DFT results

amorphous In-Ga-Zn oxide (In:Ga:Zn = 2:1:2), Zn atom (with a share of the trapped electrons; neighbours O at 1.94, 2.00 and 2.04 Å; nearest metal Zn at 2.46 Å; 4.22 Å from the defect) at interstitial H (charge -1; as a hydroxyl; nearest metals Ga at 2.4 Å, Zn at 2.4 Å, Zn at 2.6 Å, Zn at 2.7 Å and Zn at 2.9 Å) | HSE06 ΔSCF on r2SCAN geometries (remark: not checked against measurements; a learned potential made the glass; metals trap two of the electrons, and in HSE06 such forms are almost never as stable as charge +1; includes a lasting rearrangement of the glass; without the cell's charged background, about 0.2 eV higher per unit of positive charge) | ΔBE(Zn 2p) relative to the Zn mean in the defect-free film 0.07 eV
melt-quenched amorphous InGaZnO4 (quench rate 3 K/ps), Zn atom (neighbours O at 1.99, 1.99 and 2.02 Å; H at 1.73 Å; nearest metal Ga at 3.08 Å; 1.73 Å from the defect) at interstitial H (charge -1; as H on metal; nearest metals Zn at 1.7 Å, Ga at 1.8 Å, Ga at 3.0 Å, Zn at 3.3 Å and Ga at 3.3 Å) | HSE06 ΔSCF on r2SCAN geometries (remark: not checked against measurements; a learned potential made the glass; usually not the lowest form at this charge; includes a lasting rearrangement of the glass; without the cell's charged background, about 0.2 eV higher per unit of positive charge) | ΔBE(Zn 2p) relative to the Zn mean in the defect-free film -0.24 eV
amorphous In-Ga-Zn oxide (In:Ga:Zn = 3:1:2), Zn atom (neighbours O at 1.88, 1.97, 1.98 and 2.05 Å; nearest metal Zn at 2.78 Å), defect-free, quenched sample 2 | r2SCAN ΔSCF (remark: not checked against measurements; a learned potential made the glass) | ΔBE(Zn 2p) relative to the Zn mean in the defect-free film -0.07 eV
amorphous InGaZn4O7 capped with amorphous Al2O3, Zn atom (bonded to 3 O at 1.84 to 1.95 Å; 1.8 Å from the defect's centre; 1.6 Å into the amorphous InGaZn4O7 from the interface) at an O vacancy with added 2 H (charge +4; 0.1 Å into the amorphous InGaZn4O7 from the interface) in a stack | r2SCAN ΔSCF on HSE06 geometries (remark: atoms' shifts narrowly missed their lab check; one small model of the interface; includes a wider rearrangement of the stack; the passivant doesn't stay bonded at the defect) | core-level shift (CLS) of Zn 2p from its mean binding energy inside the pristine (defect-free) amorphous InGaZn4O7 2.11 eV
amorphous ternary oxide containing indium and zinc in a mole ratio of 1 to 5, Zn atom (neighbours O at 1.90, 1.90 and 1.92 Å; nearest metal Zn at 2.91 Å; 2.17 Å from the defect) at an O vacancy (charge +2; the missing O was bonded to 2 In and 2 Zn; nearest metals In at 1.8 Å, Zn at 2.2 Å, Zn at 2.5 Å, In at 2.9 Å and Zn at 3.2 Å) | HSE06 ΔSCF on r2SCAN geometries (remark: not checked against measurements; a learned potential made the glass; without the cell's charged background, about 0.2 eV higher per unit of positive charge) | ΔBE(Zn 2p) relative to the Zn mean in the defect-free film 0.83 eV
a-InGaZnO (In:Ga:Zn = 5:1:3), Zn atom (neighbours O at 2.04, 2.05, 2.05, 2.07 and 2.23 Å; nearest metal In at 3.20 Å), defect-free quenched configuration #2 | r2SCAN ΔSCF (remark: not checked against measurements; a learned potential made the glass) | ΔBE(Zn 2p) relative to the Zn mean in the defect-free film -0.27 eV
amorphous Al2O3 on amorphous InGa3Zn2O8, Zn atom (bonded to 4 O at 1.90 to 2.08 Å; 3.9 Å into the amorphous InGa3Zn2O8 from the interface) in a stack | PBEsol ΔSCF on HSE06 geometries (remark: atoms' shifts narrowly missed their lab check; one small model of the interface) | Zn 2p chemical shift from the average binding energy in the bulk-like region of the amorphous InGa3Zn2O8 0.41 eV | initial-state ΔBE(Zn 2p) vs. mean line in the a-InGa3Zn2O8 interior 0.46 eV | Zn 2p final-state shift vs. the mean BE inside the a-InGa3Zn2O8 layer -0.05 eV
amorphous ternary oxide containing gallium and zinc in a mole ratio of 1 to 5, Zn atom (neighbours O at 1.98, 2.00 and 2.06 Å; H at 1.67 Å; nearest metal Zn at 2.88 Å; 1.67 Å from the defect) at an O vacancy holding one H (charge -1; as H on metal; the missing O was bonded to 1 Ga and 2 Zn; nearest metals Zn at 1.8 Å, Zn at 2.1 Å, Zn at 2.7 Å, Zn at 2.7 Å and Ga at 2.9 Å) | r2SCAN ΔSCF (remark: not checked against measurements; a learned potential made the glass; metals trap two of the electrons, and in HSE06 such forms are almost never as stable as charge +1; without the cell's charged background, about 0.2 eV higher per unit of positive charge) | ΔBE(Zn 2p) relative to the Zn mean in the defect-free film -0.07 eV
a-InGaZnO (In:Ga:Zn = 5:1:6), Zn atom (neighbours O at 1.95, 1.99, 2.03 and 2.05 Å; nearest metal In at 3.02 Å; 2.24 Å from the defect) at interstitial H (charge +1; as a hydroxyl; nearest metals Zn at 2.2 Å, Zn at 2.5 Å, In at 2.6 Å, In at 2.7 Å and Ga at 2.9 Å) | r2SCAN ΔSCF (remark: not checked against measurements; a learned potential made the glass; without the cell's charged background, about 0.2 eV higher per unit of positive charge) | ΔBE(Zn 2p) relative to the Zn mean in the defect-free film 0.36 eV
a-InGaZnO (In:Ga:Zn = 4:2:3), Zn atom (neighbours O at 1.92, 2.01, 2.05, 2.12 and 2.32 Å; nearest metal Zn at 3.03 Å; 2.64 Å from the defect) at interstitial H (charge +1; as a hydroxyl; nearest metals Zn at 2.3 Å, Zn at 2.6 Å, Zn at 2.7 Å, In at 2.8 Å and In at 2.8 Å) | HSE06 ΔSCF on r2SCAN geometries (remark: not checked against measurements; a learned potential made the glass; without the cell's charged background, about 0.2 eV higher per unit of positive charge) | ΔBE(Zn 2p) relative to the Zn mean in the defect-free film -0.03 eV
amorphous ternary oxide containing gallium and zinc in a mole ratio of 1 to 1, Zn atom (neighbours O at 1.88, 1.94, 1.99 and 2.17 Å; nearest metal Zn at 2.91 Å; 2.65 Å from the defect) at an O vacancy (charge +2; the missing O was bonded to 2 Ga and 1 Zn; nearest metals Zn at 2.7 Å, Ga at 2.7 Å, Ga at 3.1 Å, Zn at 3.7 Å and Ga at 3.8 Å) | r2SCAN ΔSCF (remark: not checked against measurements; a learned potential made the glass; without the cell's charged background, about 0.2 eV higher per unit of positive charge) | ΔBE(Zn 2p) relative to the Zn mean in the defect-free film 0.21 eV
B4 ZnO, N_O–H_i complex, charge 0, atom: Zn with 3 O at 1.98 to 1.99 Å and 1 N at 2.02 Å, 2.0 Å from the defect | HSE06 ΔSCF on r2SCAN geometries (remark: such values missed their lab check, which had only other elements) | Zn 2p core-level binding energy shift from the defect-free crystal 0.23 eV
a-InGaZnO (In:Ga:Zn = 2:1:1), Zn atom (neighbours O at 1.89, 1.91 and 2.06 Å; H at 1.66 Å; nearest metal In at 2.88 Å; 1.66 Å from the defect) at an O vacancy holding one H (charge -1; as H on metal; the missing O was bonded to 3 In and 1 Zn; nearest metals Ga at 1.6 Å, In at 1.7 Å, In at 2.4 Å, Zn at 3.0 Å and In at 3.6 Å) | LAK ΔSCF on r2SCAN geometries (remark: not checked against measurements; a learned potential made the glass; metals trap two of the electrons, and in HSE06 such forms are almost never as stable as charge +1; without the cell's charged background, about 0.2 eV higher per unit of positive charge) | ΔBE(Zn 2p) relative to the Zn mean in the defect-free film 0.00 eV
amorphous InGaZnO4 capped with amorphous SiO2, Zn atom (bonded to 4 O at 1.91 to 2.10 Å; 2.7 Å from the defect's centre; 0.4 Å into the amorphous InGaZnO4 from the interface) at an O vacancy with added 2 H (charge +4; 0.8 Å into the amorphous SiO2 from the interface) in a stack | PBEsol ΔSCF on HSE06 geometries (remark: atoms' shifts narrowly missed their lab check; one small model of the interface; includes a wider rearrangement of the stack; the passivant doesn't stay bonded at the defect) | Zn 2p BE shift vs. the same atom without the defect 1.12 eV | initial-state contribution to the Zn 2p core-level shift relative to the same atom without the defect 1.17 eV | final-state (screening) contribution to the Zn 2p binding energy shift relative to the same atom in the defect-free structure -0.05 eV
a-InGaZnO (In:Ga:Zn = 1:1:4), Zn atom (with a share of the trapped electrons; neighbours O at 1.96, 2.09 and 2.19 Å; nearest metal Ga at 2.57 Å; 1.72 Å from the defect) at an O vacancy (charge 0; the missing O was bonded to 1 In, 1 Ga and 2 Zn; nearest metals Ga at 1.6 Å, Zn at 1.7 Å, In at 2.4 Å, Zn at 2.6 Å and Zn at 3.3 Å) | LAK ΔSCF on r2SCAN geometries (remark: not checked against measurements; a learned potential made the glass) | ΔBE(Zn 2p) relative to the Zn mean in the defect-free film 0.38 eV
amorphous ternary oxide containing gallium and zinc in a mole ratio of 1 to 2, Zn atom (neighbours O at 1.85, 1.94 and 2.09 Å; H at 1.83 Å; nearest metal Zn at 2.69 Å; 1.83 Å from the defect) at an O vacancy holding two H (charge +2; as one H on metal and a hydroxyl; the missing O was bonded to 1 Ga and 3 Zn; nearest metals Ga at 1.9 Å, Zn at 1.9 Å, Zn at 2.1 Å, Zn at 2.8 Å and Zn at 3.3 Å) | r2SCAN ΔSCF (remark: not checked against measurements; a learned potential made the glass; without the cell's charged background, about 0.2 eV higher per unit of positive charge) | ΔBE(Zn 2p) relative to the Zn mean in the defect-free film 0.52 eV
amorphous In-Zn oxide (In:Zn = 1:3), Zn atom (neighbours O at 1.97, 1.97 and 2.07 Å; H at 1.61 Å; nearest metal Zn at 2.63 Å; 1.61 Å from the defect) at interstitial H (charge -1; as H on metal; nearest metals Zn at 1.6 Å, Zn at 1.7 Å, In at 2.7 Å, Zn at 2.7 Å and In at 2.8 Å) | r2SCAN ΔSCF (remark: not checked against measurements; a learned potential made the glass; usually not the lowest form at this charge; without the cell's charged background, about 0.2 eV higher per unit of positive charge) | ΔBE(Zn 2p) relative to the Zn mean in the defect-free film 0.32 eV
a-InGaZnO (In:Ga:Zn = 1:1:2), Zn atom (with a share of the trapped electrons; neighbours O at 1.97, 2.01 and 2.11 Å; nearest metal Ga at 2.57 Å; 3.63 Å from the defect) at interstitial H (charge -1; as a hydroxyl; nearest metals Zn at 2.4 Å, Zn at 2.5 Å, In at 2.7 Å, Zn at 2.8 Å and Zn at 3.3 Å) | r2SCAN ΔSCF (remark: not checked against measurements; a learned potential made the glass; metals trap two of the electrons, and in HSE06 such forms are almost never as stable as charge +1; includes a lasting rearrangement of the glass; without the cell's charged background, about 0.2 eV higher per unit of positive charge) | ΔBE(Zn 2p) relative to the Zn mean in the defect-free film 0.09 eV
amorphous InGa3Zn2O8 capped with amorphous HfO2, Zn atom (bonded to 4 O at 1.93 to 2.21 Å; 0.9 Å into the amorphous HfO2 from the interface) in a stack | PBEsol ΔSCF on HSE06 geometries (remark: atoms' shifts narrowly missed their lab check; one small model of the interface; includes this model's interface dipole) | Zn 2p chemical shift from the average binding energy in the bulk-like region of the amorphous InGa3Zn2O8 -0.19 eV | initial-state ΔBE(Zn 2p) vs. mean line in the a-InGa3Zn2O8 interior -0.23 eV | Zn 2p final-state shift vs. the mean BE inside the a-InGa3Zn2O8 layer 0.04 eV
amorphous ternary oxide containing indium and zinc in a mole ratio of 1 to 1, Zn atom (neighbours O at 1.98, 1.98, 2.00 and 2.04 Å; nearest metal Zn at 2.85 Å), defect-free quenched configuration #3 | HSE06 ΔSCF on r2SCAN geometries (remark: not checked against measurements; a learned potential made the glass) | ΔBE(Zn 2p) relative to the Zn mean in the defect-free film -0.03 eV
a-InGaZnO (In:Ga:Zn = 1:3:6), Zn atom (with a share of the trapped electrons; neighbours O at 1.90, 1.95 and 2.03 Å; nearest metal Zn at 2.58 Å; 2.61 Å from the defect) at an O vacancy holding one H (charge -1; as H on metal; the missing O was bonded to 2 Ga and 2 Zn; nearest metals Ga at 1.8 Å, Ga at 2.2 Å, Zn at 2.4 Å, Zn at 2.6 Å and Zn at 2.9 Å) | r2SCAN ΔSCF (remark: not checked against measurements; a learned potential made the glass; metals trap two of the electrons, and in HSE06 such forms are almost never as stable as charge +1; without the cell's charged background, about 0.2 eV higher per unit of positive charge) | ΔBE(Zn 2p) relative to the Zn mean in the defect-free film -0.15 eV
a-InGaZnO (In:Ga:Zn = 1:2:1), Zn atom (with a share of the trapped electrons; neighbours O at 1.95, 1.99 and 2.07 Å; nearest metal In at 2.67 Å; 1.75 Å from the defect) at an O vacancy holding one H (charge -1; as H on metal; the missing O was bonded to 3 Ga; nearest metals In at 1.6 Å, Zn at 1.7 Å, In at 2.6 Å, Ga at 2.7 Å and Zn at 3.9 Å) | r2SCAN ΔSCF (remark: not checked against measurements; a learned potential made the glass; metals trap two of the electrons, and in HSE06 such forms are almost never as stable as charge +1; without the cell's charged background, about 0.2 eV higher per unit of positive charge) | ΔBE(Zn 2p) relative to the Zn mean in the defect-free film -0.03 eV
diamond cubic Si (Fd-3m), Zn on Si's site next to a vacancy of Si, charge 0, atom: Zn with 6 Si at 2.75 Å, part of the defect | HSE06 ΔSCF on r2SCAN geometries (remark: such values missed their lab check, which had only other elements; one k-point can split like atoms by about 0.3 eV) | ΔE_B(Zn 2p) relative to Zn_Si (q = -2) 1.60 eV